{"compound": "NiPt2B", "space_group": "Pnma", "method": "r2SCAN", "calculated electronic band gap [eV]": 0.0}
{"compound": "zinc-blende gallium arsenide", "space_group": "F-43m", "measured": "band gap = 1.35 eV (ZnS type, 298 K)", "method": "HSE06", "calculated electronic band gap [eV]": 1.4}
{"compound": "Ca6As2NS", "space_group": "P2_1/c", "method": "r2SCAN", "4s-projected electron count per As site in the occupied bands": 1.8, "centroid of the occupied As 4s PDOS (EF = 0) [eV]": -11.01, "4p-projected electron count per As site in the occupied bands": 4.9, "centroid of the occupied As 4p PDOS (EF = 0) [eV]": -2.85, "2p-projected electron count per N site in the occupied bands": 4.9, "centroid of the occupied N 2p PDOS (EF = 0) [eV]": -2.92}
{"compound": "Sr2Ca3Rh2", "space_group": "C2/m", "method": "r2SCAN", "interband imaginary permittivity ε″ at 0.5 eV": 43, "interband imaginary permittivity ε″ at 0.75 eV": 28, "interband imaginary permittivity ε″ at 1 eV": 23, "interband imaginary permittivity ε″ at 1.25 eV": 19, "interband imaginary permittivity ε″ at 1.5 eV": 17, "interband imaginary permittivity ε″ at 2 eV": 14}
{"compound": "CuZn7", "space_group": "P-6m2", "method": "r2SCAN", "electric field gradient Vzz at Cu [×10²¹ V/m²]": -0.52, "ηQ(Cu)": 0.00, "magnitude of CQ(Cu) [MHz]": 2.76, "frequency of the uppermost Cu NQR line [MHz]": 1.38}
{"compound": "IrCl6F2", "space_group": "P21/c", "method": "r²SCAN+rVV10", "m*h (22° off [101]) [m0]": 1.9, "mh* (∥ b) [m0]": 9.5, "m*h (2° off [10−1]) [m0]": 28}
{"compound": "CaYb2O4", "space_group": "Pnma", "method": "r2SCAN", "electric field gradient Vzz at Ca [×10²¹ V/m²]": 1.44, "ηQ(Ca)": 0.03, "magnitude of CQ(Ca) [MHz]": 1.43, "frequency of the uppermost Ca NQR line [MHz]": 0.305}
{"compound": "BiCrCl6", "space_group": "C2", "method": "r²SCAN+U+rVV10", "m*h (2° off [101]) [m0]": 3.7, "mh* (∥ b) [m0]": 8.3, "m*h (6° off [10−1]) [m0]": 12}